{"formula": "bare W(110)", "case": "reaction SiH2(NEt2)2 → SiH2(NEt2)* + NEt2* (SiH2(NEt2)2 = bis(diethylamino)silane) at a full inhibitor layer of aniline (bound by aniline → C6H6N* + ½ H2; 2.7 per nm²), 1.48 nm² cell", "xc": "optB88-vdW//r2SCAN+rVV10", "remark": "not checked against measurements; the inhibitors move aside, over an unknown barrier", "TS energy relative to separated reactants [eV]": 1.85, "energy barrier with respect to the adsorbed state [eV]": 2.88, "inhibitor-induced shift in transition-state energy (inhibited minus uninhibited surface, each at its best site) [eV]": 4.87, "ΔE, separated reactants → adsorbed products [eV]": 1.28}
{"formula": "TiN(100) (clean surface)", "case": "reaction Ru(tmm)(CO)3 → Ru(tmm)(CO)2* + CO* (Ru(tmm)(CO)3 = tricarbonyl(trimethylenemethane)ruthenium) at a full inhibitor layer of p-toluidine (bound by toluidine → C7H8N* + ½ H2; 5.6 per nm²), less one molecule per cell,, 1.78 nm² cell", "xc": "optB88-vdW//r2SCAN+rVV10", "remark": "not checked against measurements; from a constrained structure, not a true saddle", "TS energy relative to separated reactants [eV]": 4.40, "inhibitor-induced shift in transition-state energy (inhibited minus uninhibited surface, each at its best site) [eV]": 4.97}